Simulation summary

At the AFQMC on cohesion (against r2SCAN+rVV10) level, CsSbO3 in R-3, #148 shows a cohesive energy correction ΔE_coh from AFQMC of -0.15 eV per atom.
At the AFQMC on cohesion (against r2SCAN) level, hexagonal yttrium oxysulfide in P-3m1, #164 shows a cohesive energy correction ΔE_coh from AFQMC of 0.11 eV per atom.